Simulation summary

RuAg₂Cu₃ intermetallic (P3m1), +2.4% biaxial strain in the (0001) plane, other dimensions held by r2SCAN-L => DOS near EF (about ±0.2 eV) 0.535 states/eV per atom, degree of spin polarisation around EF 0.65 %
hafnium titanium chromium nitride Hf₂TiCrN₄ (Pmm2), -1.6% biaxial strain in the (100) plane by r2SCAN => DOS near EF (about ±0.2 eV) 0.356 states/eV per atom, degree of spin polarisation around EF 7.30 %, maximum spin magnetic moment on a single atom 2.650 μB
SrAg₂Hg₆ intermetallic (Immm), on the lattice of SrMg2Hg6 by SOGGA => DOS near EF (about ±0.2 eV) 0.381 states/eV per atom
NiIrCu6 (P4/mmm), -1% biaxial strain in the (001) plane by LDA => DOS near EF (about ±0.2 eV) 0.744 states/eV per atom
Cr3Au5 (Cmmm), +3% biaxial strain in the (001) plane by vdW-DF2 (remark: not the ground state) => DOS near EF (about ±0.2 eV) 0.869 states/eV per atom, degree of spin polarisation around EF 38.32 %, maximum spin magnetic moment on a single atom 3.613 μB
calcium vanadium chromium boride CaVCrB₆ (Imm2), +1.6% biaxial strain in the (001) plane by r2SCAN => DOS near EF (about ±0.2 eV) 0.394 states/eV per atom, strain energy 6.478 meV/atom, mean in-plane stress (negative in compression) 6.687 GPa
hafnium platinum germanide Hf₂PtGe (P2₁/m) by AM05 => DOS near EF (about ±0.2 eV) 0.631 states/eV per atom
SrCoCu₄ intermetallic (P-6m2) by vdW-DF-cx => DOS near EF (about ±0.2 eV) 0.877 states/eV per atom, degree of spin polarisation around EF -64.83 %, maximum spin magnetic moment on a single atom 1.010 μB
Nb3Co4Al (P4/mmm) by r2SCAN => DOS near EF (about ±0.2 eV) 0.571 states/eV per atom
niobium oxide NbO₂ (I4₁/amd), -1.5% biaxial strain in the (001) plane by PBEsol => DOS near EF (about ±0.2 eV) 0.223 states/eV per atom, strain energy 12.88 meV/atom, mean in-plane stress (negative in compression) -12.12 GPa
Ti₃Fe₄In intermetallic (P4/mmm) by WC => DOS near EF (about ±0.2 eV) 0.762 states/eV per atom
titanium selenide Ti₅Se₄ (I4/m) by HSE06 => DOS near EF (about ±0.2 eV) 0.534 states/eV per atom